Relaxed structures from a DFT study of these cases:
- the etch step (*Ge)(*GeH)2GeCl + Cl2(g) → (*GeH)2GeCl2 + *GeCl (Cl2 breaking the Ge-Ge back bond) on Ge(110), with one H on each top Ge atom
- the etch step Cl2(g) → Cl (on a further Ge) + Cl (on the site's own Ge and its neighbour Ge), with the surface's Ge-Ge and Ge-Ge parted (the first reaction of Cl2 near the Ge-Ge back bond of (*Ge)(*GeH)2GeCl) on Ge(110), with one H on each top Ge atom

They can include metastable forms and reference structures, such as a clean host or a free molecule. Learned potentials proposed many of the starting structures, and made any amorphous part.

A slab (ClGe60H23), relaxed in r2SCAN+rVV10 with the first 24 atoms held:
84
Lattice="11.9997 0 0 0 11.3135 0 0 0 22.5" pbc="T T F"
H 2 0.518 6
H 6 0.518 6
H 10 0.518 6
H 0 3.724 6
H 4 3.724 6
H 8 3.724 6
H 2 6.175 6
H 6 6.175 6
H 10 6.175 6
H 0 9.381 6
H 4 9.381 6
H 8 9.381 6
Ge 2 1.414 7.253
Ge 6 1.414 7.253
Ge 10 1.414 7.253
Ge 0 2.828 7.253
Ge 4 2.828 7.253
Ge 8 2.828 7.253
Ge 2 7.071 7.253
Ge 6 7.071 7.253
Ge 10 7.071 7.253
Ge 0 8.485 7.253
Ge 4 8.485 7.253
Ge 8 8.485 7.253
Ge 2.001 -0.001 9.233
Ge 0 4.242 9.233
Ge 4.001 4.244 9.233
Ge 7.999 4.244 9.233
Ge 2 5.656 9.232
Ge 6 5.657 9.235
Ge 10 5.656 9.232
Ge 0 9.903 9.232
Ge 3.999 9.899 9.235
Ge 8 9.898 9.236
Ge 6 11.309 9.23
Ge 9.998 11.312 9.233
Ge 2.001 1.41 11.226
Ge 6 1.413 11.22
Ge 9.998 1.41 11.227
Ge 0 2.822 11.221
Ge 4 2.828 11.225
Ge 8 2.828 11.225
Ge 1.997 7.073 11.221
Ge 5.999 7.073 11.228
Ge 10.002 7.074 11.221
Ge 0 8.492 11.224
Ge 3.999 8.487 11.231
Ge 8 8.487 11.232
Ge 2 0 13.223
Ge 9.999 -0.001 13.223
Ge -0.001 4.232 13.213
Ge 3.998 4.256 13.208
Ge 8.002 4.256 13.208
Ge 1.99 5.655 13.208
Ge 6 5.668 13.226
Ge 10.01 5.656 13.208
Ge 0 9.897 13.224
Ge 3.992 9.89 13.236
Ge 8.007 9.89 13.237
Ge 5.999 11.294 13.208
Ge 6 1.492 15.123
Ge 1.997 1.425 15.198
Ge 10.003 1.425 15.198
Ge 0 2.813 15.193
Ge 3.974 2.838 15.19
Ge 8.027 2.838 15.189
Ge 1.995 7.071 15.184
Ge 6 7.09 15.207
Ge 10.003 7.071 15.184
Ge 0 8.459 15.19
Ge 3.989 8.458 15.209
Ge 8.01 8.459 15.21
H 0.001 3.715 16.441
H 7.995 3.72 16.45
H 1.984 6.165 16.43
H 6 6.177 16.449
H 10.014 6.165 16.429
H -0.001 9.353 16.444
H 2.007 0.534 16.453
H 9.994 0.535 16.453
H 4.005 3.721 16.451
H 3.95 9.343 16.462
H 8.049 9.344 16.463
Cl 6 0.246 16.943

A slab (ClGe60H23), relaxed in r2SCAN+rVV10 with the first 24 atoms held:
84
Lattice="11.9997 0 0 0 11.3135 0 0 0 25" pbc="T T F"
H 2 0.518 6
H 6 0.518 6
H 10 0.518 6
H 0 3.724 6
H 4 3.724 6
H 8 3.724 6
H 2 6.175 6
H 6 6.175 6
H 10 6.175 6
H 0 9.381 6
H 4 9.381 6
H 8 9.381 6
Ge 2 1.414 7.253
Ge 6 1.414 7.253
Ge 10 1.414 7.253
Ge 0 2.828 7.253
Ge 4 2.828 7.253
Ge 8 2.828 7.253
Ge 2 7.071 7.253
Ge 6 7.071 7.253
Ge 10 7.071 7.253
Ge 0 8.485 7.253
Ge 4 8.485 7.253
Ge 8 8.485 7.253
Ge 2.001 -0.001 9.233
Ge 0 4.243 9.233
Ge 4.001 4.244 9.233
Ge 7.999 4.244 9.233
Ge 2 5.656 9.232
Ge 6 5.657 9.235
Ge 10 5.656 9.232
Ge 0 9.902 9.232
Ge 3.999 9.899 9.235
Ge 8 9.898 9.236
Ge 6 11.309 9.23
Ge 9.998 11.312 9.233
Ge 2.001 1.41 11.227
Ge 6 1.412 11.22
Ge 9.998 1.41 11.227
Ge 0 2.822 11.221
Ge 4 2.828 11.225
Ge 8 2.828 11.225
Ge 1.997 7.073 11.221
Ge 5.999 7.073 11.228
Ge 10.002 7.074 11.221
Ge 0 8.491 11.224
Ge 3.999 8.487 11.231
Ge 8 8.488 11.232
Ge 2 0 13.223
Ge 9.999 -0.001 13.223
Ge -0.001 4.232 13.213
Ge 3.997 4.256 13.208
Ge 8.002 4.256 13.208
Ge 1.99 5.655 13.208
Ge 6 5.668 13.226
Ge 10.009 5.656 13.208
Ge 0 9.897 13.224
Ge 3.992 9.89 13.236
Ge 8.007 9.89 13.237
Ge 5.999 11.293 13.207
Ge 6 1.492 15.123
Ge 1.997 1.425 15.198
Ge 10.003 1.424 15.199
Ge 0 2.812 15.193
Ge 3.974 2.838 15.19
Ge 8.027 2.837 15.189
Ge 1.995 7.07 15.184
Ge 6 7.09 15.208
Ge 10.003 7.072 15.183
Ge 0 8.458 15.19
Ge 3.988 8.458 15.209
Ge 8.01 8.459 15.21
H 0.001 3.714 16.441
H 7.995 3.719 16.45
H 1.984 6.164 16.429
H 6 6.177 16.449
H 10.014 6.165 16.429
H -0.001 9.352 16.445
H 2.007 0.535 16.453
H 9.994 0.534 16.454
H 4.006 3.72 16.451
H 3.949 9.343 16.462
H 8.05 9.344 16.464
Cl 6 0.246 16.943

A slab (ClGe60H23), relaxed in r2SCAN+rVV10 with the first 24 atoms held:
84
Lattice="11.9997 0 0 0 11.3135 0 0 0 27.5" pbc="T T F"
H 2 0.518 6
H 6 0.518 6
H 10 0.518 6
H 0 3.724 6
H 4 3.724 6
H 8 3.724 6
H 2 6.175 6
H 6 6.175 6
H 10 6.175 6
H 0 9.381 6
H 4 9.381 6
H 8 9.381 6
Ge 2 1.414 7.253
Ge 6 1.414 7.253
Ge 10 1.414 7.253
Ge 0 2.828 7.253
Ge 4 2.828 7.253
Ge 8 2.828 7.253
Ge 2 7.071 7.253
Ge 6 7.071 7.253
Ge 10 7.071 7.253
Ge 0 8.485 7.253
Ge 4 8.485 7.253
Ge 8 8.485 7.253
Ge 2.001 -0.001 9.233
Ge 0 4.243 9.233
Ge 4.001 4.244 9.233
Ge 7.999 4.244 9.233
Ge 2 5.656 9.232
Ge 6 5.657 9.235
Ge 10 5.656 9.232
Ge 0 9.902 9.232
Ge 3.999 9.899 9.235
Ge 8 9.898 9.236
Ge 6 11.309 9.23
Ge 9.998 11.312 9.233
Ge 2.001 1.41 11.227
Ge 6 1.412 11.22
Ge 9.998 1.41 11.227
Ge 0 2.822 11.221
Ge 4 2.828 11.225
Ge 8 2.828 11.225
Ge 1.997 7.073 11.221
Ge 5.999 7.073 11.228
Ge 10.002 7.074 11.221
Ge 0 8.491 11.224
Ge 3.999 8.487 11.231
Ge 8 8.488 11.232
Ge 2 0 13.223
Ge 9.999 -0.001 13.223
Ge -0.001 4.232 13.213
Ge 3.997 4.256 13.208
Ge 8.002 4.256 13.208
Ge 1.99 5.655 13.208
Ge 6 5.668 13.226
Ge 10.009 5.656 13.208
Ge 0 9.897 13.224
Ge 3.992 9.89 13.236
Ge 8.007 9.89 13.237
Ge 5.999 11.293 13.207
Ge 6 1.492 15.123
Ge 1.997 1.425 15.198
Ge 10.003 1.424 15.199
Ge 0 2.812 15.193
Ge 3.974 2.838 15.19
Ge 8.027 2.837 15.189
Ge 1.995 7.07 15.184
Ge 6 7.09 15.208
Ge 10.003 7.072 15.183
Ge 0 8.458 15.19
Ge 3.988 8.458 15.209
Ge 8.01 8.459 15.21
H 0.001 3.714 16.441
H 7.995 3.719 16.45
H 1.984 6.164 16.429
H 6 6.177 16.449
H 10.014 6.165 16.429
H -0.001 9.352 16.445
H 2.007 0.535 16.453
H 9.995 0.534 16.454
H 4.006 3.72 16.451
H 3.949 9.343 16.462
H 8.05 9.344 16.464
Cl 6 0.246 16.943

A slab (Cl3Ge60H23), relaxed in r2SCAN+rVV10 with the first 24 atoms held:
86
Lattice="11.9997 0 0 0 11.3135 0 0 0 27.5" pbc="T T F"
H 2 0.518 6
H 6 0.518 6
H 10 0.518 6
H 0 3.724 6
H 4 3.724 6
H 8 3.724 6
H 2 6.175 6
H 6 6.175 6
H 10 6.175 6
H 0 9.381 6
H 4 9.381 6
H 8 9.381 6
Ge 2 1.414 7.253
Ge 6 1.414 7.253
Ge 10 1.414 7.253
Ge 0 2.828 7.253
Ge 4 2.828 7.253
Ge 8 2.828 7.253
Ge 2 7.071 7.253
Ge 6 7.071 7.253
Ge 10 7.071 7.253
Ge 0 8.485 7.253
Ge 4 8.485 7.253
Ge 8 8.485 7.253
Ge 0 4.243 9.233
Ge 4 4.244 9.233
Ge 7.998 4.245 9.231
Ge 2 5.657 9.232
Ge 6 5.659 9.236
Ge 10 5.657 9.233
Ge -0.001 9.902 9.232
Ge 3.999 9.897 9.236
Ge 8.001 9.897 9.236
Ge 2.001 11.312 9.233
Ge 6 11.308 9.229
Ge 9.998 11.311 9.231
Ge 2.001 1.41 11.227
Ge 6 1.413 11.22
Ge 9.998 1.411 11.221
Ge -0.001 2.822 11.22
Ge 4 2.828 11.224
Ge 8 2.827 11.219
Ge 1.997 7.077 11.22
Ge 6.001 7.072 11.231
Ge 10 7.07 11.225
Ge 4.001 8.489 11.235
Ge 8.001 8.489 11.234
Ge 11.998 8.49 11.225
Ge 2 0 13.225
Ge 10.003 0.006 13.219
Ge 7.999 4.238 13.209
Ge 11.998 4.232 13.212
Ge 3.997 4.261 13.204
Ge 10.003 5.649 13.212
Ge 1.987 5.655 13.203
Ge 6.005 5.664 13.228
Ge -0.001 9.899 13.224
Ge 3.993 9.891 13.241
Ge 8.011 9.894 13.239
Ge 6.002 11.295 13.21
Ge 5.997 1.506 15.121
Ge 1.998 1.427 15.2
Ge 10.019 1.421 15.202
Ge 0.005 2.819 15.196
Ge 3.968 2.848 15.188
Ge 8.042 2.836 15.208
Ge 1.99 7.066 15.18
Ge 6.001 7.089 15.209
Ge 10 7.068 15.187
Ge 3.985 8.449 15.208
Ge 8.01 8.462 15.213
Ge 11.996 8.458 15.19
H 10.03 0.508 16.436
H 0.004 3.72 16.443
H 8.021 3.773 16.426
H 1.979 6.16 16.425
H 10.011 6.164 16.434
H 11.998 9.348 16.446
H 2.011 0.54 16.457
H 4.004 3.727 16.45
H 6.004 6.178 16.452
H 3.936 9.327 16.467
H 8.05 9.35 16.465
Cl 5.876 0.192 16.923
Cl 7.996 1.436 18.461
Cl 9.598 2.44 19.169

A slab (Cl3Ge60H23), relaxed in r2SCAN+rVV10 with the first 24 atoms held:
86
Lattice="11.9997 0 0 0 11.3135 0 0 0 27.5" pbc="T T F"
H 2 0.518 6
H 6 0.518 6
H 10 0.518 6
H 0 3.724 6
H 4 3.724 6
H 8 3.724 6
H 2 6.175 6
H 6 6.175 6
H 10 6.175 6
H 0 9.381 6
H 4 9.381 6
H 8 9.381 6
Ge 2 1.414 7.253
Ge 6 1.414 7.253
Ge 10 1.414 7.253
Ge 0 2.828 7.253
Ge 4 2.828 7.253
Ge 8 2.828 7.253
Ge 2 7.071 7.253
Ge 6 7.071 7.253
Ge 10 7.071 7.253
Ge 0 8.485 7.253
Ge 4 8.485 7.253
Ge 8 8.485 7.253
Ge 9.999 -0.001 9.232
Ge 0.001 4.244 9.233
Ge 4.001 4.246 9.232
Ge 8 4.244 9.233
Ge 2 5.658 9.233
Ge 6.001 5.658 9.236
Ge 10 5.656 9.232
Ge 0 9.903 9.232
Ge 4.001 9.897 9.237
Ge 8.001 9.898 9.235
Ge 2.003 11.312 9.232
Ge 6.001 11.309 9.229
Ge 2.001 1.411 11.226
Ge 6.003 1.412 11.22
Ge 10 1.411 11.225
Ge 0.001 2.824 11.221
Ge 4.002 2.827 11.222
Ge 8.001 2.83 11.225
Ge 1.999 7.075 11.222
Ge 6.001 7.072 11.23
Ge 10.002 7.071 11.222
Ge -0.001 8.489 11.222
Ge 4.002 8.489 11.235
Ge 8.001 8.488 11.231
Ge 10.003 -0.001 13.218
Ge 0 4.232 13.214
Ge 4 4.269 13.199
Ge 8.004 4.253 13.211
Ge 1.987 5.66 13.211
Ge 6.008 5.675 13.236
Ge 10.01 5.656 13.212
Ge 4 9.892 13.24
Ge 8.011 9.893 13.233
Ge 11.997 9.889 13.224
Ge 1.999 11.301 13.213
Ge 6.005 11.3 13.21
Ge 6.012 1.492 15.136
Ge 3.958 2.801 15.146
Ge 1.975 1.404 15.193
Ge 10 1.419 15.195
Ge 8.036 2.846 15.2
Ge 11.993 2.81 15.194
Ge 2.002 7.072 15.189
Ge 6.009 7.103 15.214
Ge 10.004 7.069 15.189
Ge 0.002 8.454 15.195
Ge 3.993 8.463 15.215
Ge 8.019 8.468 15.207
H 9.996 0.528 16.449
H 0.003 3.707 16.445
H 3.929 3.707 16.426
H 1.993 6.16 16.431
H 10.004 6.164 16.435
H 0.002 9.354 16.445
H 2.005 0.521 16.452
H 8.04 3.733 16.454
H 6.019 6.197 16.453
H 3.945 9.349 16.467
H 8.064 9.355 16.459
Cl 5.998 0.217 16.926
Cl 5.294 3.876 17.981
Cl 6.652 4.227 19.473

A slab (Cl3Ge60H23), relaxed in r2SCAN+rVV10 with the first 24 atoms held:
86
Lattice="11.9997 0 0 0 11.3135 0 0 0 27.5" pbc="T T F"
H 2 0.518 6
H 6 0.518 6
H 10 0.518 6
H 0 3.724 6
H 4 3.724 6
H 8 3.724 6
H 2 6.175 6
H 6 6.175 6
H 10 6.175 6
H 0 9.381 6
H 4 9.381 6
H 8 9.381 6
Ge 2 1.414 7.253
Ge 6 1.414 7.253
Ge 10 1.414 7.253
Ge 0 2.828 7.253
Ge 4 2.828 7.253
Ge 8 2.828 7.253
Ge 2 7.071 7.253
Ge 6 7.071 7.253
Ge 10 7.071 7.253
Ge 0 8.485 7.253
Ge 4 8.485 7.253
Ge 8 8.485 7.253
Ge 0 4.243 9.231
Ge 4 4.243 9.234
Ge 7.999 4.244 9.233
Ge 2 5.657 9.232
Ge 5.999 5.657 9.236
Ge 10 5.656 9.232
Ge 0 9.903 9.231
Ge 4 9.898 9.236
Ge 8.001 9.898 9.236
Ge 2.002 11.312 9.233
Ge 6.001 11.31 9.231
Ge 9.998 11.312 9.231
Ge 2.002 1.41 11.227
Ge 6.001 1.413 11.223
Ge 9.999 1.411 11.222
Ge 0.001 2.822 11.217
Ge 4.001 2.829 11.226
Ge 8.001 2.829 11.224
Ge 1.997 7.075 11.221
Ge 6 7.072 11.229
Ge 10.003 7.073 11.221
Ge 0 8.491 11.223
Ge 4 8.488 11.233
Ge 8.001 8.488 11.232
Ge 10.002 0.005 13.219
Ge 0 4.229 13.209
Ge 3.997 4.256 13.211
Ge 8.004 4.256 13.208
Ge 1.989 5.655 13.208
Ge 6.001 5.667 13.227
Ge 10.012 5.656 13.207
Ge 3.994 9.891 13.237
Ge 8.011 9.892 13.236
Ge 11.999 9.898 13.223
Ge 2 11.312 13.224
Ge 6.002 11.293 13.211
Ge 6.002 1.494 15.127
Ge 1.995 1.425 15.199
Ge 10.006 1.423 15.199
Ge 0.001 2.816 15.193
Ge 3.972 2.836 15.193
Ge 8.03 2.836 15.188
Ge 1.995 7.073 15.184
Ge 6.003 7.092 15.207
Ge 10.005 7.069 15.185
Ge -0.001 8.461 15.191
Ge 3.99 8.458 15.209
Ge 8.014 8.46 15.21
H 9.992 0.512 16.437
H 0.009 3.737 16.425
H 7.995 3.724 16.447
H 1.983 6.167 16.431
H 6.005 6.18 16.45
H 10.016 6.161 16.431
H 11.998 9.357 16.444
H 2.002 0.535 16.455
H 4.001 3.715 16.456
H 3.952 9.344 16.463
H 8.052 9.344 16.464
Cl 6.011 0.256 16.953
Cl 10.02 2.755 18.651
Cl 11.706 1.706 18.821

A slab (Cl3Ge60H23), relaxed in r2SCAN+rVV10 with the first 24 atoms held:
86
Lattice="11.9997 0 0 0 11.3135 0 0 0 25" pbc="T T F"
H 2 0.518 6
H 6 0.518 6
H 10 0.518 6
H 0 3.724 6
H 4 3.724 6
H 8 3.724 6
H 2 6.175 6
H 6 6.175 6
H 10 6.175 6
H 0 9.381 6
H 4 9.381 6
H 8 9.381 6
Ge 2 1.414 7.253
Ge 6 1.414 7.253
Ge 10 1.414 7.253
Ge 0 2.828 7.253
Ge 4 2.828 7.253
Ge 8 2.828 7.253
Ge 2 7.071 7.253
Ge 6 7.071 7.253
Ge 10 7.071 7.253
Ge 0 8.485 7.253
Ge 4 8.485 7.253
Ge 8 8.485 7.253
Ge 1.998 0.012 9.241
Ge 10.001 0.011 9.241
Ge 0 4.229 9.229
Ge 3.997 4.243 9.249
Ge 8.002 4.243 9.249
Ge 1.984 5.645 9.225
Ge 6 5.647 9.222
Ge 10.015 5.644 9.225
Ge 0 9.907 9.236
Ge 3.99 9.903 9.223
Ge 8.009 9.903 9.223
Ge 6 11.312 9.233
Ge 1.998 1.437 11.232
Ge 10.001 1.437 11.232
Ge 6 1.453 11.21
Ge 0 2.851 11.243
Ge 1.959 7.043 11.22
Ge 10.04 7.043 11.22
Ge 5.999 7.067 11.196
Ge 3.96 8.426 11.16
Ge 8.039 8.426 11.16
Ge 0 8.524 11.249
Ge 3.992 2.853 11.273
Ge 8.007 2.853 11.273
Ge 5.999 11.064 12.948
Ge 3.927 9.821 13.131
Ge 8.072 9.821 13.131
Ge 2.036 0.051 13.234
Ge 9.963 0.051 13.234
Ge 1.992 5.665 13.244
Ge 6 5.711 13.217
Ge 10.008 5.666 13.244
Ge -0.001 9.978 13.243
Ge -0.001 4.231 13.264
Ge 4.02 4.278 13.277
Ge 7.979 4.278 13.277
Cl 6 0.531 15.019
Ge 0 2.765 15.226
Ge 1.987 7.136 15.192
Ge 10.012 7.137 15.192
Ge 6 7.161 15.167
Ge -0.001 8.53 15.19
Ge 3.99 8.51 15.168
Ge 8.009 8.511 15.169
Ge 2.081 1.446 15.252
Ge 9.919 1.446 15.253
Ge 3.834 3.167 15.467
Ge 8.166 3.167 15.467
H 3.142 4.259 16.313
H 8.858 4.258 16.313
H 6.001 6.267 16.408
H 3.98 9.466 16.37
H 8.019 9.467 16.371
H 2.07 0.515 16.476
H 9.931 0.515 16.477
H 0.001 3.685 16.462
H 1.957 6.277 16.466
H 10.041 6.277 16.466
H -0.001 9.409 16.453
Ge 6 2.924 16.69
Cl 6 1.229 18.063
Cl 6 4.522 18.2
